DFT results

Formula & System & Method & Remark & Lowest-formation-energy charge state with the Fermi level at the valence band edge of 4H-SiC [e] & Stable defect charge in the n-type limit (EF = E_CBM) of 4H-SiC [e] \\
\hline
Si_C defect near the polar-face SiO2/4H-SiC interface & distance 0.4 Å into the 4H-SiC layer from interface 2, 4H-SiC C-face (000-1) / SiO2, site with 4 bonds to Si & HSE06 & one site in one model; shallow levels aren't counted & 1 & 0.00 \\